Simulation summary

| crystal | space group | functional | calculated bandgap [eV] | observed |
|---|---|---|---|---|
| AsSBr | P63mc | rMS-RPBEl | 1.61 | AsSBr (phase not stated): optical gap 2.67 eV (absorption edge) |